When hexagonal LaCuGe (P63/mmc) is calculated with r²SCAN, the unscreened plasma energy of free electrons is 1.90 eV, the least unscreened plasma energy over polarisations is 1.01 eV, the lowest plasmon is 13.60 eV, the sunlight absorbed by an opaque piece is 51 %, the daylight through a 10 nm film is 35 % and the width of hyperbolic range is 0.00 eV.
We ran r²SCAN on tetragonal ScMg4Rh5 (P4/mmm) and found that its mean Bader charge (Sc) is 1.55 e, its mean Bader charge (Mg) is 1.58 e and its mean Bader charge (Rh) is -1.58 e.
We ran r²SCAN on monoclinic UCo2Ge2 (C2/m) and found that its states at the Fermi level per eV per atom of its element (U 6d) is 0.38, its states at the Fermi level per eV per atom of its element (U 5f) is 1.33, its states at the Fermi level per eV per atom of its element (Co 3d) is 0.68, its states at the Fermi level per eV per atom of its element (Ge 4s) is 0.015 and its states at the Fermi level per eV per atom of its element (Ge 4p) is 0.18.
When monoclinic Sr2AcBiO6 (P21/c) is calculated with HSE, the calculated least direct gap is 3.83 eV, the calculated band gap with spin-orbit coupling is 3.28 eV and the calculated least direct gap with spin-orbit coupling is 3.81 eV.
We ran r²SCAN on tetragonal Pd5GeSi (P4/mmm) and found that its volume is 15 Å³/atom.
We ran r2SCAN+U+rVV10 on triclinic NiTa2F12 (P-1) and found that its calculated band gap is 5.3 eV.
When orthorhombic ScCo2Sn2 (Pmmn) is calculated with r²SCAN, the magnetic moment is 0.0 μB/atom.
We ran r2SCAN+U on scheelite-type UGeO4 and found that its energy above hull is 9 meV/atom and its density is 8.47 g/cm³.
When BaY2Si2O7F2 (P-1) is calculated with r2SCAN shifted to the HSE06 gap, the refractive index at 589 nm (at 37° from b) is 1.71, the refractive index at 589 nm (at 32° from c) is 1.72 and the refractive index at 589 nm (at 22° from a) is 1.73.
When Zr8O2N (P-3m1) is calculated with r²SCAN (remark: metallic, and in good metals electrons carry most of the heat), the bulk over shear modulus is 3.25, the longitudinal sound speed is 5.36 km/s, the transverse sound speed is 2.50 km/s, the mean sound speed is 2.82 km/s, the Debye temperature is 317 K and the minimum lattice thermal conductivity is 0.82 W/(m K).
When Rb2Pt(H2O2)(CN)4 (C2/c) is calculated with r²SCAN, the cohesive energy with spin-orbit coupling is 4.79 eV/atom.
We ran r²SCAN on monoclinic Mg2Zn3Ga (Cm) and found that its unscreened plasma energy of free electrons is 7.32 eV, its least unscreened plasma energy over polarisations is 7.07 eV, its lowest plasmon is 12.64 eV, its plasmonic quality −ε1/ε2 at 633 nm is 0.14, its sunlight absorbed by an opaque piece is 26 % and its daylight through a 10 nm film is 9 %.
When rhombohedral Sc6NpO12 (R-3) is calculated with r2SCAN+U, the energy above hull is 0.0 meV/atom and the density is 5.16 g/cm³.
We ran r2SCAN+rVV10 on rhombohedral TlIn2NpI6 (R3) and found that its formation energy is -0.9 eV/atom.
We ran r²SCAN on orthorhombic EuSn (Cmcm) and found that its unscreened plasma energy of free electrons is 2.43 eV, its least unscreened plasma energy over polarisations is 1.83 eV, its lowest plasmon is 11.86 eV, its sunlight absorbed by an opaque piece is 60 %, its daylight through a 10 nm film is 31 % and its width of hyperbolic range is 0.00 eV.
When cubic MgFeRhIr (F-43m) is calculated with r²SCAN, the plasma frequency is 5.24 eV, the rms Fermi velocity is 6.45 ×10⁵ m/s, the resistivity times mean free path is 12.4 ×10⁻¹⁶ Ω m² and the spin polarisation of current is 69 %.